Calculated properties

According to r2SCAN+D3(BJ), HgIn in R-3m (under +2.4% of biaxial strain in the (0001) plane) has a N(E) within ~0.4 eV of EF of 0.410 states/eV per atom.